Calculated properties

Crystal, Symmetry, Case, Method, "d_min(B–P), q = 0 [Å]", "B displacement from the ideal lattice site, charge state 0 [Å]"
AlInP2, "P-4m2, no. 115", B replacing In, DD-RSH-CAM, 2.09, 0.01